DFT results

At the transition-state theory on RPBE with r2SCAN+rVV10's prefactor level, Sb/Ag(100), single adatom at a close-packed step (remark: the same calculation in r2SCAN+rVV10 missed its lab check on barriers) shows a rate constant k(25 °C) per path for descent of the step by hopping of 5.2e-06 s⁻¹, a rate constant k(100 °C) per path for descent of the step by hopping of 0.019 s⁻¹, a rate constant k(250 °C) per path for descent of the step by hopping of 210 s⁻¹ and a rate constant k(400 °C) per path for descent of the step by hopping of 37000 s⁻¹.

According to transition-state theory on r2SCAN+rVV10 with PBEsol's prefactor, an isolated Ru adatom at the A-type step (square microfacet) of Pd(111) (remark: this method missed its lab check on barriers; the adatom is metastable, as it's lower once it enters or rearranges the surface; the slab's magnetism may be an artefact) has a rate constant k(25 °C) per path for descent of the step by hopping of 0.70 s⁻¹, a rate constant k(100 °C) per path for descent of the step by hopping of 230 s⁻¹, a rate constant k(250 °C) per path for descent of the step by hopping of 170000 s⁻¹ and a rate constant k(400 °C) per path for descent of the step by hopping of 6.6e+06 s⁻¹.